DFT results

1. gaseous BBr2, name: boron dibromide: binary-encounter-Bethe (BEB) theory on Hartree-Fock orbitals with an ωB97M-V threshold (remark: not checked against measurements) total ionization cross section at an incident electron energy of 70 eV 9.55 Å², total ionization cross section at an incident electron energy of 100 eV 8.95 Å², total ionization cross section at an incident electron energy of 200 eV 6.70 Å², total ionization cross section at an incident electron energy of 500 eV 3.76 Å², total ionization cross section at an incident electron energy of 1000 eV 2.23 Å²